Calculated properties

* 3-layer stack of MoSi2N4 in AbBcBbA BcCaCcB CaAbAaC stacking, stacking order: bottom → top, anions: uppercase: HSE06 on r²SCAN+rVV10 geometries (remark: not checked against measurements) VB edge position at Γ relative to E_vac on the upper side -5.610 eV, layer-projected weight of the valence band maximum (VBM) on layer 1 from the bottom 89 %, layer-projected weight of the valence band maximum (VBM) on layer 2 from the bottom 10 %, layer-projected weight of the valence band maximum (VBM) on layer 3 from the bottom 0.00 %, conduction band minimum at K relative to the top vacuum level -3.492 eV, share of the CBM partial charge density in layer 1 from the bottom 0.00 %